Simulation summary

(001)-oriented CsKLi4SSe2 surface in P4/nmm, No. 129 by DD-RSH-CAM, as a correction to r2SCAN => electron affinity (EA) from the DD-RSH-CAM hybrid functional -1.07 eV, E_vac − E_VBM (DD-RSH-CAM, lowest-energy surface) 2.65 eV